amorphous SiO2 of ordinary density, built by bond switching, one triplet O2 molecule, at one cell's bottleneck, in a ring of 7 Si and 7 O atoms, centred 2.46 Å from the nearest atom of the undisturbed glass, closest contact O to O 2.52 Å
functional: PBE0-D3(BJ) on r2SCAN+rVV10 geometries
remark: the same calculation in r2SCAN+rVV10 missed its lab check on average over such films; the glass is a bond-switching model; the search can miss sites where the gas takes an electron or reacts; a structure isn't fully relaxed
barrier to diffusion (highest point of the easiest path through the glass, relative to the lowest site): 0.82 eV

hydrogenated amorphous silicon carbonitride (a-SiCN:H, 21 at.% H, Si₄₆N₃₂C₂₆H₂₈ cell), one Kr atom, at the bottleneck window of one cell, a ring made up of 6 Si, 3 C and 3 N, centered 0.7 Å from the nearest atom of the guest-free glass, shortest contact r(Kr···H) = 2.34 Å
functional: rev-vdW-DF2 on r2SCAN+rVV10 geometries
remark: not checked against measurements; the glass is a bond-switching model; bonds of the glass change; counted from a lower form of the glass
barrier to diffusion (highest point of the easiest path through the glass, relative to the lowest site): 5.48 eV

non-crystalline SiBCN with 8 atom % H (represented by Si₂₈B₂₄N₅₄C₈H₁₀), one triplet O2 molecule, at the bottleneck window of one cell, a ring made up of 7 Si, 4 B and 11 N, centered 1.86 Å from the nearest atom of the guest-free glass, shortest contact r(O···H) = 2.14 Å
functional: rev-vdW-DF2 on r2SCAN+rVV10 geometries
remark: not checked against measurements; the glass is a bond-switching model; the search can miss sites where the gas takes an electron or reacts; for the intact gas, which may also react with the glass; counted from a lower form of the glass
barrier to diffusion (highest point of the easiest path through the glass, relative to the lowest site): 1.18 eV

a-SiN:H with 20 at.% H (Si₄₄N₆₂H₂₆ model), one NO molecule
functional: rev-vdW-DF2 on r2SCAN+rVV10 geometries
remark: not checked against measurements; the glass is a bond-switching model; the search can miss sites where the gas takes an electron or reacts; for the intact gas, which may also react with the glass; in some cells the gas is partly an ion, which semilocal DFT favours, or the gas reacts beyond the saddle, or some of the gas's spin passes to the glass, or a lower site may be missing
barrier to diffusion (highest point of the easiest path through the glass, relative to the lowest site, median over 5 cells): 1.65 eV

amorphous Si4O5N2, one NO molecule, at one cell's bottleneck, in a ring of 8 Si, 3 N and 5 O atoms, centred 1.97 Å from the nearest atom of the undisturbed glass, closest contact O to O 2.41 Å
functional: r2SCAN+rVV10
remark: not checked against measurements; a learned potential made the glass; the search can miss sites where the gas takes an electron or reacts; a structure isn't fully relaxed
barrier to diffusion (highest point of the easiest path through the glass, relative to the lowest site): 0.96 eV

amorphous HfAl2O5, one H2O molecule, at one cell's bottleneck, centred 1.73 Å from the nearest atom of the undisturbed glass, closest contact H to O 1.30 Å
functional: PBE0-D3(BJ) on r2SCAN+rVV10 geometries
remark: not checked against measurements; a learned potential made the glass; for the intact gas, which may also react with the glass; counted from a lower form of the glass
barrier to diffusion (highest point of the easiest path through the glass, relative to the lowest site): 2.01 eV

carbon-doped oxide (SiCOH) with two CH3 for every three Si (amorphous Si₂₇C₁₈O₄₅H₅₄ model), one NO molecule
functional: r2SCAN+rVV10
remark: not checked against measurements; the glass is a bond-switching model; the search can miss sites where the gas takes an electron or reacts; in some cells one of the path's saddles is unconfirmed, so the barrier may be too low, or the top is approximate, as no saddle converged, or what the saddle joins is unconfirmed, or a structure isn't fully relaxed
barrier to diffusion (highest point of the easiest path through the glass, relative to the lowest site, median over 5 cells): 0.36 eV
barrier to diffusion with zero-point energy (highest point of the easiest path through the glass, relative to the lowest site, median over 5 cells): 0.36 eV

Ga₂O₃ in non-crystalline form, one H2 molecule, bottleneck of one cell, ring = 4 Ga + 4 O, d(bottleneck center–nearest atom) = 1.98 Å in the unperturbed host, guest–host d_min = 1.89 Å for H···O
functional: rev-vdW-DF2 on r2SCAN+rVV10 geometries
remark: not checked against measurements; a learned potential made the glass; for the intact gas, which may also react with the glass; a lower site may be missing
barrier to diffusion (highest point of the easiest path through the glass, relative to the lowest site): 1.17 eV

amorphous Al2O3, one Ar atom, at one cell's bottleneck, in a ring of 6 Al and 6 O atoms, centred 1.42 Å from the nearest atom of the undisturbed glass, closest contact Ar to Al 2.45 Å
functional: r2SCAN on r2SCAN+rVV10 geometries
remark: not checked against measurements; a learned potential made the glass; bonds of the glass change; counted from a lower form of the glass
barrier to diffusion (highest point of the easiest path through the glass, relative to the lowest site): 3.17 eV

organosilicate glass (SiCOH) with CH2 as a quarter of its bridges (modelled as Si32C16O48H32), one NO molecule
functional: r2SCAN+rVV10
remark: not checked against measurements; the glass is a bond-switching model; the search can miss sites where the gas takes an electron or reacts; in some cells a lower site may be missing
barrier to diffusion (highest point of the easiest path through the glass, relative to the lowest site, median over 5 cells): 0.63 eV
barrier to diffusion with zero-point energy (highest point of the easiest path through the glass, relative to the lowest site, median over 5 cells): 0.65 eV

amorphous sp² network of BN, one NH3 molecule, bottleneck of one cell, ring = 9 B + 9 N, d(bottleneck center–nearest atom) = 2.48 Å in the unperturbed host, guest–host d_min = 1.96 Å for H···N
functional: r2SCAN+rVV10
remark: not checked against measurements; the glass is a bond-switching model; for the intact gas, which may also react with the glass; the barrier is only a lower bound for its path; one of the path's saddles is unconfirmed, so the barrier may be too low; a lower path may be missing; counted from a lower form of the glass
barrier to diffusion (highest point of the easiest path through the glass, relative to the lowest site): 3.70 eV

HfO₂ in non-crystalline form, one Ne atom
functional: r2SCAN on r2SCAN+rVV10 geometries
remark: not checked against measurements; a learned potential made the glass; in some cells the gas only turns or shifts at the saddle, or a lower path may be missing, or a structure isn't fully relaxed
barrier to diffusion (highest point of the easiest path through the glass, relative to the lowest site, median over 5 cells): 2.14 eV

low-k organosilicate glass (SiCOH) with a 1:3 CH3:Si ratio (Si₃₀C₁₀O₅₅H₃₀ supercell), one N2 molecule, at the migration bottleneck of one glass model, centred 1.34 Å from the nearest atom before gas insertion, tightest contact 2.47 Å from guest N to host H
functional: PBE0-D3(BJ) on r2SCAN+rVV10 geometries
remark: not checked against measurements; the glass is a bond-switching model; a structure isn't fully relaxed
barrier to diffusion (highest point of the easiest path through the glass, relative to the lowest site): 0.78 eV